DFT-LDA gives Ba2Bi5As (Cm, no. 8) (remark: doubtful: it includes the strain energy of another functional's geometry) a mixing enthalpy with respect to C2/m BaAs3 and C2/m BaBi3 of 32.30 meV/atom.